First-principles data

We ran r²SCAN on Th2Os2In (P4/mbm, No. 127) and found that its density is 13.68 g/cm³, its cohesive energy is 6.38 eV/atom and its states at Fermi level is 0.70 per eV per atom.
We ran r²SCAN+rVV10 on tetragonal AgInSe2 and found that its density is 5.72 g/cm³, its energy above competing phases is -18 meV/atom and its cohesive energy is 3.30 eV/atom. When it is measured, the density is 5.8 g/cm³ (chalcopyrite) and the cohesive energy is 3.122 eV per atom (heat of atomization).
We ran r²SCAN on Sc4Co7Ge6 (Im-3m, No. 229) and found that its density is 7.19 g/cm³ and its states at Fermi level is 0.21 per eV per atom.
We ran r²SCAN+U on CuCrF6 (P21/m) and found that its density is 4.16 g/cm³ and its energy above competing phases is 13 meV/atom.
When Na5N8 (I4/mmm, No. 139) is calculated with r²SCAN, the density is 2.06 g/cm³, the energy above competing phases is 20 meV/atom, the cohesive energy is 3.47 eV/atom and the states at Fermi level is 0.46 per eV per atom.
We ran r²SCAN on GdPt2Cd5 (Immm, No. 71) and found that its density is 10.78 g/cm³, its energy above competing phases is 35 meV/atom, its cohesive energy is 3.06 eV/atom and its states at Fermi level is 0.40 per eV per atom.
When Ca16Pd3SnO24 (R-3, No. 148) is calculated with r²SCAN, the density is 4.30 g/cm³, the energy above competing phases is 26 meV/atom and the cohesive energy is 5.27 eV/atom.
We ran r²SCAN on CuNbN2 (R-3m, No. 166) and found that its density is 6.18 g/cm³, its energy above competing phases is 137 meV/atom and its cohesive energy is 5.56 eV/atom.
When SrRhF7 (P-1, No. 2) is calculated with r²SCAN, the density is 3.92 g/cm³, the energy above competing phases is 13 meV/atom and the cohesive energy is 3.96 eV/atom.
We ran r²SCAN+rVV10 on KMoCl4 (P-1, No. 2) and found that its density is 3.15 g/cm³ and its cohesive energy is 3.65 eV/atom.
We ran r²SCAN+rVV10 on LaLuS3 (Pnma, No. 62) and found that its density is 5.94 g/cm³, its energy above competing phases is 29 meV/atom and its cohesive energy is 6.05 eV/atom.
When Ti2BeGe2 (P4/mbm, No. 127) is calculated with r²SCAN, the density is 5.61 g/cm³, the energy above competing phases is 195 meV/atom, the cohesive energy is 4.54 eV/atom and the states at Fermi level is 0.56 per eV per atom.
When RbNaSe3 (Cmc2_1, No. 36) (spin polarisation off) is calculated with r²SCAN+rVV10, the density is 3.92 g/cm³ and the cohesive energy is 2.88 eV/atom.
We ran GGA-PBE on YV2B6 (Immm, No. 71) and found that its density is 4.90 g/cm³, its energy above competing phases is 41 meV/atom, its cohesive energy is 6.51 eV/atom and its states at Fermi level is 0.37 per eV per atom.
When Co3P (Cmcm, No. 63) is calculated with r²SCAN, the density is 8.27 g/cm³, the energy above competing phases is 322 meV/atom, the cohesive energy is 4.41 eV/atom and the states at Fermi level is 0.60 per eV per atom.
When SrP2O6 (Fdd2, No. 43) is calculated with r²SCAN, the density is 3.06 g/cm³, the energy above competing phases is 28 meV/atom and the cohesive energy is 5.55 eV/atom. Experimentally, SrP2O6 (amorphous) has a density of 3.2 g/cm³ (metaphosphate glass).
When Fe2TiO4 (Imma) is calculated with r²SCAN+rVV10, the density is 4.94 g/cm³ and the cohesive energy is 5.93 eV/atom. In experiments on Fe2TiO4 (ulvöspinel, Fd-3m), the density is 4.771 g/cm³ (calculated from X-ray cell).
We ran r²SCAN on AgZnF3 (Pm-3m, No. 221) and found that its density is 6.04 g/cm³, its energy above competing phases is 33 meV/atom and its cohesive energy is 3.39 eV/atom.
We ran r²SCAN on LiNiSn (Cmcm, No. 63) and found that its density is 6.33 g/cm³, its cohesive energy is 3.35 eV/atom and its states at Fermi level is 0.468 per eV per atom.
When Li2BO (P-3m1) is calculated with GGA-PBE, the density is 2.27 g/cm³, the energy above competing phases is 309 meV/atom and the cohesive energy is 4.27 eV/atom.
When TiTaS4 (P2/m, No. 10) is calculated with r²SCAN+rVV10, the density is 5.10 g/cm³, the energy above competing phases is -5 meV/atom, the cohesive energy is 5.63 eV/atom and the states at Fermi level is 0.37 per eV per atom.
We ran r²SCAN on CuNi3Sn2S8 (Imm2) and found that its density is 4.78 g/cm³, its energy above competing phases is 42 meV/atom, its cohesive energy is 3.88 eV/atom and its states at Fermi level is 0.42 per eV per atom.
We ran r²SCAN+rVV10 on GdFeO3-type YVO3 and found that its density is 5.60 g/cm³, its energy above competing phases is -55 meV/atom and its cohesive energy is 6.93 eV/atom.
We ran r²SCAN on GdAu2 (Pnma, No. 62) and found that its density is 13.96 g/cm³, its energy above competing phases is 78 meV/atom, its cohesive energy is 4.40 eV/atom and its states at Fermi level is 0.55 per eV per atom.